Relaxed structures from a DFT study of Al at the Σ9 (114)[1-10] symmetric tilt grain boundary in bcc W

They can include metastable forms and reference structures, such as a clean host or a free molecule. Learned potentials proposed many of the starting structures, and made any amorphous part.

A periodic cell (AlW135), relaxed in r2SCAN with the first 16 atoms held:
136
Lattice="8.9633 0 0 0 9.507 0 0 0 26.0919" pbc="T T T"
W 3.361 2.418 0.053
W 7.843 2.418 0.053
W 1.12 7.172 0.053
W 5.602 7.172 0.053
W 1.12 4.507 0.353
W 5.602 4.507 0.353
W 3.361 9.26 0.353
W 7.843 9.26 0.353
W 1.12 1.887 1.449
W 5.602 1.887 1.449
W 3.361 6.64 1.449
W 7.843 6.64 1.449
W 1.12 1.801 24.786
W 5.602 1.801 24.786
W 3.361 6.554 24.786
W 7.843 6.554 24.786
W 3.361 4.042 2.122
W 7.843 4.042 2.121
W 1.12 8.793 2.123
W 5.601 8.793 2.122
W 3.36 1.348 2.867
W 7.842 1.348 2.866
W 1.121 6.102 2.87
W 5.6 6.102 2.869
W 1.119 3.479 3.611
W 5.601 3.479 3.611
W 3.36 8.233 3.61
W 7.842 8.232 3.61
W 1.12 0.818 4.373
W 5.6 0.818 4.373
W 3.36 5.572 4.376
W 7.842 5.572 4.373
W 3.36 2.944 5.103
W 7.842 2.941 5.1
W 1.12 7.695 5.103
W 5.6 7.695 5.103
W 3.36 0.304 5.853
W 7.842 0.304 5.851
W 1.119 5.055 5.856
W 5.602 5.056 5.856
W 1.121 2.416 6.607
W 5.6 2.416 6.608
W 3.361 7.167 6.608
W 7.843 7.168 6.607
W 3.36 4.522 7.365
W 7.842 4.524 7.352
W 1.12 9.28 7.356
W 5.601 9.28 7.357
W 3.36 1.895 8.09
W 7.842 1.897 8.091
W 1.12 6.643 8.096
W 5.6 6.644 8.095
W 1.123 4.014 8.84
W 5.598 4.013 8.84
W 3.361 8.768 8.833
W 7.842 8.765 8.82
W 1.118 1.347 9.599
W 5.603 1.348 9.599
W 3.36 6.102 9.613
W 7.842 6.104 9.601
W 3.361 3.467 10.389
W 7.842 3.493 10.353
W 1.117 8.239 10.364
W 5.603 8.239 10.365
W 3.359 0.787 11.03
W 7.842 0.775 11.017
W 1.125 5.527 11.059
W 5.597 5.528 11.057
W 7.842 7.711 11.733
W 1.115 2.93 11.758
W 5.604 2.93 11.757
W 3.361 7.725 11.752
W 7.842 2.345 13.098
Al 3.361 2.37 13.101
W 1.12 7.109 13.103
W 5.601 7.109 13.102
W 3.36 5.071 13.271
W 1.207 0.318 13.431
W 5.517 0.315 13.433
W 7.843 5.023 13.38
W 1.12 2.865 14.472
W 5.603 2.863 14.472
W 3.362 7.631 14.493
W 7.843 7.655 14.477
W 3.361 0.724 15.141
W 1.119 5.478 15.139
W 5.604 5.478 15.139
W 7.843 0.732 15.162
W 3.362 3.406 15.844
W 7.843 3.42 15.9
W 1.118 8.17 15.894
W 5.605 8.17 15.894
W 1.12 1.286 16.646
W 5.604 1.285 16.645
W 3.362 6.035 16.637
W 7.843 6.036 16.629
W 1.124 3.942 17.395
W 5.599 3.942 17.395
W 3.361 8.689 17.408
W 7.843 8.693 17.408
W 3.362 1.819 18.127
W 7.843 1.821 18.128
W 1.123 6.567 18.128
W 5.601 6.567 18.128
W 3.361 4.451 18.865
W 7.843 4.455 18.877
W 1.12 9.21 18.879
W 5.602 9.21 18.879
W 1.121 2.344 19.635
W 5.6 2.344 19.635
W 3.361 7.092 19.637
W 7.842 7.094 19.633
W 3.361 0.23 20.382
W 7.842 0.233 20.383
W 1.119 4.984 20.382
W 5.603 4.983 20.381
W 3.361 2.863 21.119
W 7.842 2.86 21.119
W 1.119 7.614 21.119
W 5.602 7.615 21.119
W 1.121 0.739 21.86
W 5.601 0.739 21.86
W 3.361 5.493 21.857
W 7.842 5.492 21.858
W 1.119 3.401 22.629
W 5.603 3.4 22.629
W 3.361 8.154 22.629
W 7.843 8.153 22.628
W 3.36 1.265 23.393
W 7.842 1.265 23.395
W 1.121 6.02 23.393
W 5.6 6.02 23.393
W 3.361 3.975 24.067
W 7.843 3.975 24.064
W 1.122 8.728 24.066
W 5.602 8.728 24.067

A periodic cell (AlW135), relaxed in r2SCAN with the first 16 atoms held:
136
Lattice="8.9633 0 0 0 9.507 0 0 0 26.0919" pbc="T T T"
W 3.361 2.418 0.053
W 7.843 2.418 0.053
W 1.12 7.172 0.053
W 5.602 7.172 0.053
W 1.12 4.507 0.353
W 5.602 4.507 0.353
W 3.361 9.26 0.353
W 7.843 9.26 0.353
W 1.12 1.887 1.449
W 5.602 1.887 1.449
W 3.361 6.64 1.449
W 7.843 6.64 1.449
W 1.12 1.801 24.786
W 5.602 1.801 24.786
W 3.361 6.554 24.786
W 7.843 6.554 24.786
W 3.36 4.041 2.119
W 7.843 4.042 2.12
W 1.12 8.795 2.12
W 5.602 8.796 2.12
W 3.36 1.349 2.866
W 7.842 1.349 2.865
W 1.119 6.103 2.866
W 5.601 6.102 2.865
W 1.119 3.481 3.608
W 5.601 3.48 3.608
W 3.36 8.235 3.607
W 7.842 8.235 3.607
W 1.12 0.821 4.371
W 5.601 0.821 4.37
W 3.36 5.574 4.37
W 7.842 5.574 4.37
W 3.36 2.945 5.098
W 7.842 2.945 5.098
W 1.12 7.699 5.099
W 5.601 7.699 5.098
W 3.361 0.307 5.849
W 7.843 0.307 5.848
W 5.602 5.059 5.847
W 1.12 5.058 5.851
W 1.12 2.418 6.607
W 5.602 2.419 6.601
W 3.36 7.171 6.601
W 7.843 7.171 6.601
W 1.12 9.282 7.35
W 5.601 9.281 7.348
W 3.359 4.527 7.35
W 7.844 4.527 7.35
W 3.358 1.896 8.087
W 7.844 1.897 8.087
W 1.12 6.648 8.086
W 5.602 6.649 8.085
W 1.121 4.013 8.839
W 5.601 4.016 8.825
W 3.361 8.772 8.825
W 7.843 8.772 8.825
W 1.12 1.356 9.614
W 5.601 1.355 9.587
W 3.362 6.107 9.591
W 7.84 6.107 9.591
W 1.12 8.242 10.349
W 3.357 3.489 10.361
W 7.846 3.489 10.36
W 5.601 8.246 10.357
W 3.365 0.782 11.034
W 7.838 0.783 11.033
W 1.12 5.534 11.032
W 5.601 5.532 11.025
W 5.602 2.947 11.737
W 3.356 7.703 11.738
W 7.848 7.703 11.739
W 1.12 2.962 11.792
W 3.372 2.324 13.102
W 7.832 2.324 13.101
W 1.121 7.093 13.094
W 5.602 7.11 13.091
W 1.123 0.241 13.331
W 5.602 0.271 13.39
W 3.344 5.004 13.451
W 7.862 5.003 13.45
Al 1.12 2.831 14.515
W 5.602 2.875 14.493
W 3.373 7.633 14.49
W 7.832 7.633 14.49
W 3.326 0.737 15.167
W 7.88 0.737 15.166
W 1.121 5.505 15.165
W 5.603 5.484 15.153
W 3.384 3.416 15.901
W 7.822 3.416 15.9
W 1.121 8.147 15.902
W 5.603 8.184 15.903
W 5.603 1.276 16.647
W 3.367 6.037 16.648
W 7.838 6.037 16.649
W 1.121 1.255 16.689
W 1.121 3.917 17.343
W 5.602 3.939 17.412
W 3.367 8.685 17.412
W 7.838 8.685 17.412
W 3.365 1.815 18.139
W 7.841 1.816 18.14
W 1.121 6.566 18.141
W 5.603 6.564 18.134
W 3.359 4.454 18.889
W 7.845 4.454 18.888
W 1.121 9.201 18.885
W 5.603 9.207 18.886
W 1.12 2.34 19.649
W 5.602 2.341 19.638
W 3.359 7.094 19.643
W 7.845 7.094 19.642
W 3.362 0.228 20.388
W 7.842 0.227 20.387
W 1.121 4.974 20.37
W 5.602 4.983 20.383
W 3.361 2.862 21.123
W 7.844 2.861 21.123
W 1.12 7.611 21.128
W 5.602 7.612 21.123
W 1.121 0.737 21.859
W 5.603 0.739 21.864
W 3.361 5.49 21.865
W 7.843 5.49 21.865
W 1.12 3.399 22.633
W 5.602 3.398 22.63
W 3.362 8.154 22.635
W 7.842 8.153 22.634
W 3.36 1.265 23.397
W 7.842 1.264 23.396
W 1.12 6.017 23.389
W 5.602 6.017 23.393
W 3.363 3.973 24.068
W 7.842 3.974 24.069
W 1.12 8.729 24.071
W 5.603 8.727 24.068

A periodic cell (AlW135), relaxed in r2SCAN with the first 16 atoms held:
136
Lattice="8.9633 0 0 0 9.507 0 0 0 26.0919" pbc="T T T"
W 3.361 2.418 0.053
W 7.843 2.418 0.053
W 1.12 7.172 0.053
W 5.602 7.172 0.053
W 1.12 4.507 0.353
W 5.602 4.507 0.353
W 3.361 9.26 0.353
W 7.843 9.26 0.353
W 1.12 1.887 1.449
W 5.602 1.887 1.449
W 3.361 6.64 1.449
W 7.843 6.64 1.449
W 1.12 1.801 24.786
W 5.602 1.801 24.786
W 3.361 6.554 24.786
W 7.843 6.554 24.786
W 3.36 4.04 2.121
W 7.842 4.039 2.122
W 1.12 8.794 2.12
W 5.6 8.794 2.119
W 3.359 1.349 2.865
W 7.841 1.347 2.865
W 1.118 6.1 2.862
W 5.602 6.101 2.861
W 1.117 3.481 3.603
W 5.602 3.481 3.603
W 3.36 8.233 3.607
W 7.842 8.234 3.604
W 1.12 0.82 4.365
W 5.599 0.82 4.364
W 3.36 5.572 4.365
W 7.842 5.573 4.37
W 3.36 2.939 5.106
W 7.841 2.943 5.099
W 1.119 7.696 5.096
W 5.602 7.696 5.096
W 3.36 0.302 5.842
W 7.841 0.304 5.847
W 1.121 5.059 5.842
W 5.599 5.06 5.842
W 1.124 2.422 6.584
W 5.595 2.421 6.584
W 3.36 7.17 6.596
W 7.842 7.169 6.596
W 3.36 4.529 7.34
W 7.841 4.523 7.346
W 1.119 9.28 7.337
W 5.602 9.28 7.338
W 3.36 1.882 8.112
W 7.841 1.892 8.083
W 1.117 6.646 8.083
W 5.602 6.646 8.083
W 1.117 4.018 8.812
W 5.603 4.018 8.812
W 3.359 8.762 8.819
W 7.841 8.756 8.819
W 1.094 1.362 9.548
W 5.623 1.362 9.55
W 3.36 6.1 9.584
W 7.841 6.117 9.594
W 3.359 3.477 10.344
W 7.841 3.5 10.368
W 1.141 8.264 10.351
W 5.579 8.263 10.351
W 7.841 0.779 11.009
W 1.117 5.516 11.02
W 5.602 5.517 11.02
Al 3.354 0.75 11.051
W 1.127 2.921 11.715
W 5.594 2.923 11.716
W 3.359 7.623 11.74
W 7.842 7.711 11.742
W 7.843 2.338 13.099
W 3.361 2.369 13.104
W 1.117 7.089 13.092
W 5.604 7.091 13.091
W 7.843 4.988 13.399
W 1.088 0.244 13.464
W 5.636 0.246 13.469
W 3.362 4.987 13.463
W 1.126 2.867 14.487
W 5.599 2.867 14.487
W 3.362 7.633 14.49
W 7.843 7.613 14.496
W 3.363 0.725 15.161
W 7.844 0.718 15.168
W 1.123 5.472 15.167
W 5.601 5.471 15.166
W 3.363 3.413 15.917
W 7.844 3.409 15.91
W 1.124 8.165 15.911
W 5.602 8.165 15.911
W 1.124 1.28 16.657
W 5.601 1.281 16.658
W 3.362 6.031 16.656
W 7.844 6.03 16.653
W 1.12 3.935 17.414
W 5.604 3.935 17.414
W 3.362 8.69 17.411
W 7.844 8.691 17.415
W 3.362 1.812 18.141
W 7.844 1.812 18.143
W 1.121 6.566 18.141
W 5.604 6.566 18.141
W 3.362 4.454 18.892
W 7.843 4.451 18.892
W 1.121 9.205 18.892
W 5.603 9.205 18.892
W 1.121 2.34 19.647
W 5.602 2.34 19.647
W 3.361 7.093 19.647
W 7.843 7.091 19.645
W 3.361 0.228 20.393
W 7.843 0.229 20.393
W 1.121 4.982 20.393
W 5.603 4.982 20.393
W 3.362 2.86 21.128
W 7.843 2.86 21.128
W 1.121 7.613 21.128
W 5.602 7.613 21.128
W 1.121 0.738 21.868
W 5.603 0.738 21.868
W 3.362 5.492 21.868
W 7.843 5.491 21.867
W 1.121 3.399 22.635
W 5.602 3.4 22.635
W 3.361 8.153 22.635
W 7.843 8.153 22.635
W 3.361 1.265 23.398
W 7.843 1.265 23.399
W 1.12 6.018 23.399
W 5.602 6.018 23.399
W 3.361 3.975 24.071
W 7.843 3.975 24.071
W 1.12 8.728 24.071
W 5.603 8.728 24.071

A periodic cell (AlW135), relaxed in r2SCAN with the first 16 atoms held:
136
Lattice="8.9633 0 0 0 9.507 0 0 0 26.0919" pbc="T T T"
W 3.361 2.418 0.053
W 7.843 2.418 0.053
W 1.12 7.172 0.053
W 5.602 7.172 0.053
W 1.12 4.507 0.353
W 5.602 4.507 0.353
W 3.361 9.26 0.353
W 7.843 9.26 0.353
W 1.12 1.887 1.449
W 5.602 1.887 1.449
W 3.361 6.64 1.449
W 7.843 6.64 1.449
W 1.12 1.801 24.786
W 5.602 1.801 24.786
W 3.361 6.554 24.786
W 7.843 6.554 24.786
W 3.361 4.036 2.121
W 7.842 4.036 2.121
W 1.12 8.791 2.119
W 5.601 8.79 2.123
W 3.36 1.341 2.866
W 7.843 1.341 2.866
W 1.12 6.093 2.868
W 5.601 6.094 2.866
W 1.119 3.472 3.609
W 5.601 3.47 3.609
W 3.361 8.224 3.606
W 7.841 8.224 3.606
W 1.119 0.806 4.373
W 5.601 0.809 4.369
W 3.361 5.56 4.369
W 7.841 5.561 4.37
W 3.361 2.931 5.097
W 7.841 2.931 5.097
W 1.12 7.678 5.095
W 5.601 7.683 5.1
W 3.361 0.287 5.848
W 7.842 0.287 5.848
W 1.12 5.034 5.864
W 5.601 5.044 5.851
W 1.12 2.402 6.593
W 5.601 2.401 6.602
W 3.358 7.153 6.603
W 7.845 7.153 6.602
W 1.119 9.25 7.348
W 5.601 9.261 7.347
W 3.357 4.508 7.35
W 7.845 4.509 7.35
W 3.365 1.871 8.077
W 7.838 1.871 8.078
W 1.12 6.62 8.09
W 5.601 6.625 8.087
W 5.601 3.996 8.816
W 3.368 8.739 8.827
W 7.835 8.738 8.826
W 1.12 3.962 8.882
W 1.119 1.279 9.522
W 5.601 1.331 9.595
W 3.356 6.083 9.601
W 7.846 6.083 9.601
W 5.601 8.241 10.35
W 3.378 3.464 10.352
W 7.823 3.466 10.353
W 1.119 8.19 10.362
W 3.332 0.782 11.038
W 7.871 0.782 11.037
W 5.601 5.525 11.029
W 1.12 5.488 11.056
Al 1.12 2.751 11.69
W 5.601 2.943 11.731
W 3.368 7.688 11.74
W 7.835 7.689 11.741
W 3.366 2.403 13.089
W 7.839 2.401 13.088
W 1.12 7.084 13.101
W 5.602 7.123 13.088
W 1.121 0.266 13.325
W 5.603 0.297 13.396
W 3.399 5.053 13.462
W 7.806 5.053 13.462
W 1.122 2.916 14.429
W 5.603 2.904 14.493
W 3.357 7.658 14.49
W 7.848 7.657 14.491
W 3.364 0.756 15.13
W 7.842 0.756 15.13
W 1.121 5.495 15.161
W 5.603 5.507 15.167
W 3.36 3.438 15.907
W 7.847 3.438 15.908
W 1.122 8.195 15.898
W 5.603 8.198 15.897
W 1.122 1.307 16.619
W 5.603 1.302 16.64
W 3.361 6.06 16.653
W 7.845 6.061 16.654
W 1.121 3.955 17.393
W 5.603 3.957 17.408
W 3.36 8.718 17.405
W 7.845 8.718 17.405
W 3.36 1.833 18.127
W 7.847 1.833 18.127
W 1.122 6.588 18.134
W 5.603 6.588 18.135
W 3.36 4.472 18.888
W 7.845 4.472 18.888
W 1.121 9.225 18.881
W 5.603 9.226 18.881
W 1.12 2.353 19.633
W 5.602 2.355 19.637
W 3.362 7.111 19.64
W 7.842 7.111 19.64
W 3.361 0.245 20.387
W 7.842 0.244 20.387
W 1.121 4.996 20.382
W 5.602 4.997 20.386
W 3.361 2.872 21.12
W 7.843 2.872 21.12
W 1.12 7.626 21.121
W 5.601 7.626 21.121
W 1.121 0.749 21.862
W 5.603 0.748 21.863
W 3.361 5.502 21.864
W 7.843 5.503 21.864
W 1.12 3.407 22.631
W 5.603 3.407 22.631
W 3.361 8.162 22.632
W 7.843 8.162 22.632
W 3.36 1.272 23.396
W 7.843 1.271 23.396
W 1.12 6.026 23.393
W 5.602 6.025 23.393
W 3.361 3.977 24.067
W 7.844 3.978 24.067
W 1.121 8.731 24.068
W 5.602 8.731 24.068

A periodic cell (AlW135), relaxed in r2SCAN with the first 16 atoms held:
136
Lattice="8.9633 0 0 0 9.507 0 0 0 26.0919" pbc="T T T"
W 3.361 2.418 0.053
W 7.843 2.418 0.053
W 1.12 7.172 0.053
W 5.602 7.172 0.053
W 1.12 4.507 0.353
W 5.602 4.507 0.353
W 3.361 9.26 0.353
W 7.843 9.26 0.353
W 1.12 1.887 1.449
W 5.602 1.887 1.449
W 3.361 6.64 1.449
W 7.843 6.64 1.449
W 1.12 1.801 24.786
W 5.602 1.801 24.786
W 3.361 6.554 24.786
W 7.843 6.554 24.786
W 3.361 4.041 2.119
W 7.842 4.041 2.119
W 1.12 8.795 2.119
W 5.602 8.795 2.119
W 3.36 1.349 2.865
W 7.842 1.349 2.864
W 1.12 6.101 2.864
W 5.601 6.102 2.864
W 1.12 3.48 3.607
W 5.602 3.48 3.606
W 3.36 8.234 3.606
W 7.842 8.234 3.606
W 1.12 0.82 4.369
W 5.601 0.82 4.369
W 3.361 5.573 4.368
W 7.843 5.574 4.369
W 3.361 2.944 5.097
W 7.842 2.945 5.096
W 1.12 7.699 5.096
W 5.601 7.699 5.096
W 3.361 0.304 5.848
W 7.843 0.306 5.847
W 1.121 5.058 5.846
W 5.602 5.059 5.846
W 1.12 2.418 6.601
W 5.602 2.418 6.601
W 3.361 7.171 6.598
W 7.843 7.171 6.599
W 3.361 4.528 7.347
W 7.843 4.527 7.348
W 1.119 9.281 7.348
W 5.603 9.281 7.348
W 3.361 1.894 8.085
W 7.842 1.897 8.086
W 1.12 6.65 8.083
W 5.602 6.65 8.082
W 1.121 4.014 8.826
W 5.602 4.015 8.826
W 3.361 8.771 8.829
W 7.843 8.771 8.826
W 1.12 1.355 9.593
W 5.603 1.356 9.595
W 3.361 6.106 9.59
W 7.842 6.106 9.586
W 3.361 3.488 10.354
W 7.843 3.489 10.359
W 1.12 8.243 10.353
W 5.602 8.243 10.352
W 3.361 0.774 11.029
W 7.843 0.778 11.038
W 1.121 5.533 11.024
W 5.601 5.534 11.022
W 3.361 7.703 11.742
W 7.843 7.698 11.741
W 1.135 2.955 11.752
W 5.588 2.956 11.752
W 3.363 2.292 13.112
W 7.843 2.334 13.103
W 1.122 7.088 13.098
W 5.601 7.088 13.097
W 1.06 0.244 13.325
W 5.662 0.243 13.314
W 3.36 4.976 13.368
W 7.843 5 13.432
W 1.142 2.85 14.506
W 5.581 2.852 14.507
W 3.361 7.575 14.489
W 7.843 7.624 14.49
Al 3.362 0.691 15.201
W 7.843 0.717 15.164
W 1.119 5.46 15.161
W 5.604 5.46 15.16
W 3.362 3.416 15.912
W 7.843 3.42 15.89
W 1.151 8.194 15.887
W 5.573 8.195 15.887
W 3.362 6.029 16.641
W 7.843 6.044 16.642
W 1.096 1.286 16.672
W 5.627 1.285 16.673
W 1.118 3.939 17.413
W 5.605 3.939 17.413
W 3.361 8.677 17.428
W 7.843 8.678 17.412
W 3.362 1.804 18.112
W 7.843 1.813 18.136
W 1.119 6.563 18.134
W 5.605 6.564 18.135
W 7.843 4.448 18.885
W 3.361 4.456 18.891
W 1.116 9.207 18.889
W 5.606 9.206 18.889
W 1.124 2.343 19.65
W 5.599 2.343 19.65
W 3.361 7.092 19.64
W 7.843 7.092 19.641
W 3.361 0.228 20.394
W 7.843 0.229 20.389
W 1.123 4.985 20.387
W 5.599 4.986 20.387
W 3.361 2.858 21.116
W 7.843 2.861 21.12
W 1.12 7.612 21.123
W 5.603 7.613 21.124
W 1.122 0.738 21.865
W 5.601 0.738 21.866
W 3.362 5.491 21.867
W 7.843 5.492 21.863
W 1.119 3.4 22.635
W 5.603 3.4 22.635
W 3.361 8.151 22.63
W 7.843 8.153 22.633
W 3.361 1.265 23.397
W 7.842 1.263 23.399
W 1.119 6.019 23.397
W 5.603 6.019 23.396
W 3.361 3.974 24.067
W 7.843 3.973 24.069
W 1.122 8.727 24.067
W 5.601 8.727 24.067

A periodic cell (AlW135), relaxed in r2SCAN with the first 16 atoms held:
136
Lattice="8.9633 0 0 0 9.507 0 0 0 26.0919" pbc="T T T"
W 3.361 2.418 0.053
W 7.843 2.418 0.053
W 1.12 7.172 0.053
W 5.602 7.172 0.053
W 1.12 4.507 0.353
W 5.602 4.507 0.353
W 3.361 9.26 0.353
W 7.843 9.26 0.353
W 1.12 1.887 1.449
W 5.602 1.887 1.449
W 3.361 6.64 1.449
W 7.843 6.64 1.449
W 1.12 1.801 24.786
W 5.602 1.801 24.786
W 3.361 6.554 24.786
W 7.843 6.554 24.786
W 3.361 4.042 2.117
W 7.843 4.041 2.118
W 1.12 8.795 2.119
W 5.601 8.794 2.118
W 3.36 1.348 2.862
W 7.841 1.348 2.863
W 1.12 6.102 2.862
W 5.601 6.102 2.863
W 1.12 3.48 3.605
W 5.601 3.48 3.604
W 3.36 8.233 3.604
W 7.842 8.234 3.605
W 1.12 0.819 4.366
W 5.601 0.819 4.366
W 3.361 5.573 4.366
W 7.842 5.573 4.366
W 3.361 2.944 5.093
W 7.842 2.943 5.093
W 1.12 7.696 5.094
W 5.601 7.698 5.093
W 3.36 0.304 5.843
W 7.844 0.304 5.843
W 1.12 5.058 5.841
W 5.602 5.058 5.844
W 1.121 2.416 6.597
W 5.602 2.416 6.597
W 3.361 7.17 6.596
W 7.843 7.17 6.597
W 3.359 4.527 7.342
W 7.844 4.526 7.343
W 1.12 9.278 7.343
W 5.601 9.281 7.342
W 3.36 1.894 8.076
W 7.843 1.894 8.077
W 1.12 6.648 8.082
W 5.602 6.647 8.075
W 1.121 4.012 8.815
W 5.602 4.015 8.821
W 3.364 8.768 8.816
W 7.841 8.768 8.816
W 1.12 1.348 9.589
W 5.602 1.352 9.591
W 3.36 6.104 9.587
W 7.843 6.104 9.587
W 3.363 3.489 10.338
W 7.841 3.489 10.338
W 5.602 8.228 10.338
W 1.12 8.232 10.359
W 3.386 0.783 11.014
W 7.817 0.783 11.014
W 1.121 5.522 11.027
W 5.602 5.534 11.023
W 1.121 2.947 11.735
W 5.603 2.959 11.744
W 3.366 7.696 11.741
W 7.838 7.697 11.741
Al 1.123 0.313 13.04
W 3.357 2.338 13.108
W 7.849 2.336 13.109
W 1.12 7.028 13.11
W 5.602 7.078 13.094
W 5.602 0.231 13.382
W 3.364 5 13.381
W 7.84 4.998 13.375
W 1.122 2.86 14.512
W 5.603 2.883 14.483
W 3.357 7.633 14.489
W 7.847 7.632 14.49
W 3.377 0.729 15.193
W 7.83 0.728 15.195
W 1.121 5.455 15.166
W 5.603 5.476 15.168
W 3.362 3.41 15.92
W 7.844 3.41 15.92
W 1.121 8.182 15.887
W 5.603 8.154 15.906
W 5.603 1.274 16.638
W 3.361 6.032 16.644
W 7.845 6.032 16.644
W 1.122 1.277 16.669
W 1.121 3.938 17.421
W 5.603 3.937 17.41
W 3.364 8.691 17.419
W 7.842 8.691 17.419
W 1.122 6.569 18.137
W 5.603 6.568 18.143
W 3.361 1.816 18.153
W 7.844 1.816 18.153
W 3.361 4.454 18.894
W 7.844 4.454 18.894
W 1.121 9.202 18.894
W 5.602 9.208 18.889
W 1.121 2.34 19.647
W 5.602 2.34 19.642
W 3.361 7.093 19.642
W 7.842 7.092 19.642
W 3.361 0.229 20.395
W 7.843 0.229 20.395
W 1.12 4.983 20.392
W 5.602 4.984 20.39
W 3.363 2.862 21.13
W 7.841 2.862 21.13
W 1.12 7.611 21.129
W 5.603 7.615 21.128
W 1.121 0.738 21.868
W 5.602 0.738 21.867
W 3.363 5.493 21.867
W 7.842 5.493 21.868
W 1.121 3.401 22.636
W 5.602 3.399 22.633
W 3.361 8.153 22.634
W 7.843 8.153 22.633
W 3.361 1.264 23.401
W 7.841 1.265 23.401
W 1.121 6.019 23.397
W 5.602 6.018 23.397
W 3.361 3.976 24.072
W 7.844 3.975 24.072
W 1.121 8.728 24.07
W 5.603 8.728 24.071

A slab (AlW135), relaxed in r2SCAN with the first 16 atoms held:
136
Lattice="8.9633 0 0 0 9.507 0 0 0 37.62" pbc="T T F"
W 1.118 1.803 18.178
W 5.6 1.803 18.178
W 3.359 6.556 18.178
W 7.84 6.556 18.178
W 3.359 2.422 19.539
W 7.84 2.422 19.539
W 1.118 7.175 19.539
W 5.6 7.175 19.539
W 1.118 4.515 19.801
W 5.6 4.515 19.801
W 3.359 9.269 19.801
W 7.84 9.269 19.801
W 1.118 1.886 20.932
W 5.6 1.886 20.932
W 3.359 6.64 20.932
W 7.84 6.64 20.932
Al 3.354 2.317 6.483
W 7.831 2.412 6.495
W 1.112 7.128 6.509
W 5.593 7.132 6.509
W 1.152 0.135 7.177
W 5.556 0.138 7.177
W 3.351 4.917 7.199
W 7.837 4.907 7.162
W 1.068 2.865 7.788
W 5.641 2.868 7.79
W 3.356 7.587 7.779
W 7.836 7.627 7.774
W 7.837 0.755 8.493
W 1.121 5.522 8.517
W 5.59 5.521 8.516
W 3.355 0.711 8.57
W 3.355 3.408 9.282
W 7.838 3.429 9.324
W 1.109 8.177 9.325
W 5.603 8.178 9.324
W 1.11 1.309 10.061
W 5.6 1.31 10.061
W 3.356 6.064 10.066
W 7.836 6.056 10.057
W 1.119 3.928 10.802
W 5.593 3.929 10.802
W 3.356 8.683 10.803
W 7.837 8.684 10.797
W 3.356 1.808 11.538
W 7.837 1.808 11.532
W 1.116 6.561 11.539
W 5.595 6.562 11.539
W 3.356 4.45 12.277
W 7.838 4.455 12.287
W 1.116 9.21 12.29
W 5.596 9.21 12.291
W 1.114 2.348 13.047
W 5.6 2.348 13.047
W 7.838 7.102 13.044
W 3.357 7.098 13.055
W 3.357 0.231 13.773
W 7.839 0.232 13.775
W 1.114 4.984 13.776
W 5.601 4.984 13.776
W 3.357 2.867 14.522
W 7.839 2.863 14.521
W 1.115 7.619 14.525
W 5.599 7.619 14.526
W 1.116 0.74 15.264
W 5.597 0.74 15.263
W 3.357 5.494 15.259
W 7.839 5.493 15.26
W 1.116 3.404 16.031
W 5.598 3.404 16.031
W 3.357 8.157 16.033
W 7.839 8.156 16.029
W 3.357 1.267 16.786
W 7.839 1.267 16.787
W 1.118 6.021 16.786
W 5.597 6.02 16.787
W 3.359 3.978 17.468
W 7.84 3.978 17.465
W 1.119 8.732 17.469
W 5.599 8.732 17.47
W 3.359 4.044 21.601
W 7.84 4.044 21.601
W 1.118 8.797 21.601
W 5.599 8.797 21.601
W 3.358 1.349 22.343
W 7.84 1.349 22.344
W 1.117 6.102 22.344
W 5.599 6.102 22.344
W 1.117 3.485 23.084
W 5.599 3.485 23.084
W 3.358 8.238 23.084
W 7.84 8.238 23.084
W 1.118 0.824 23.851
W 5.6 0.825 23.851
W 3.359 5.578 23.851
W 7.84 5.578 23.851
W 3.358 2.948 24.574
W 7.84 2.948 24.574
W 1.118 7.702 24.574
W 5.599 7.702 24.574
W 3.358 0.308 25.321
W 7.839 0.308 25.321
W 1.117 5.061 25.321
W 5.599 5.061 25.321
W 1.116 2.42 26.071
W 5.598 2.42 26.071
W 3.357 7.173 26.071
W 7.839 7.173 26.072
W 3.357 4.537 26.822
W 7.839 4.537 26.822
W 1.116 9.29 26.821
W 5.598 9.29 26.822
W 3.357 1.912 27.556
W 7.838 1.912 27.557
W 1.116 6.666 27.557
W 5.598 6.666 27.557
W 1.117 4.037 28.29
W 5.598 4.037 28.29
W 3.358 8.79 28.29
W 7.839 8.79 28.29
W 1.116 1.366 29.101
W 5.597 1.366 29.101
W 3.357 6.12 29.101
W 7.838 6.12 29.101
W 3.357 3.467 29.841
W 7.839 3.467 29.841
W 1.116 8.22 29.841
W 5.598 8.22 29.841
W 3.355 0.738 30.454
W 7.836 0.738 30.454
W 1.114 5.492 30.454
W 5.596 5.492 30.454
W 1.114 2.981 31.11
W 5.595 2.981 31.11
W 3.355 7.735 31.11
W 7.836 7.735 31.11
